Simulation summary

formula; case; functional; remark; mean energy over all O sites relative to the most stable form found, charge +1 [eV]; std. dev. of E over all O sites, charge state +1 [eV]
H_i defect in amorphous In-Si-Zn oxide, cation ratio In:Si:Zn = 3:1:2; sample #6, 145 atoms; DFT-r2SCAN; "a learned potential made the glass; not checked against measurements"; 0.79; 0.38